Computed values

According to r²SCAN+rVV10 with HSE06 band edges, C2/c GdNbO4(110) on Pnna BiTaO4(100) (remark: 4f levels left out) has a hole barrier from GdNbO4 into BiTaO4 of 0.15 eV and an electron barrier from BiTaO4 into GdNbO4 of 1.12 eV. According to r²SCAN+rVV10, a tetragonal CuAlTe2(103)/tetragonal AgInS2(103) junction (remark: not checked against measurements) has a hole barrier from CuAlTe2 into AgInS2 of 0.89 eV and an electron barrier from AgInS2 into CuAlTe2 of 1.66 eV. At the r²SCAN+rVV10 with dielectric-dependent hybrid r²SCAN band edges level, a cubic Si(110)/tetragonal CuGaSe2(110) junction shows a hole barrier from Si into CuGaSe2 of 0.16 eV. At the r²SCAN+rVV10 with HSE06 band edges level, Fm-3m Li2O(111) on P63/mmc SrCuAs(0001) shows a hole barrier from Li2O into SrCuAs of -3.99 eV and an electron barrier from SrCuAs into Li2O of 2.16 eV.